Calculated properties

With hybrid DFT (HSE06), we obtain for AgCNTe in Pnnm a photon energy at which the absorption coefficient reaches 10 μm⁻¹ of 3.244 eV, a reflectance R at λ = 589 nm of 11.89 %, a RI at 589 nm of 2.052, an extinction coefficient κ (λ = 589 nm) of 0.000, a RI at 193 nm of 1.651 and an extinction coefficient κ (λ = 193 nm) of 1.192. Calculations on Ga$_{2}$Ti$_{6}$O in Fm$\bar{3}$m, No. 225 with HISS+SOC yield a calculated direct gap E$_{g}$,dir of 0.412 eV and a hole effective mass (harmonic mean over directions) of 1.055 m0.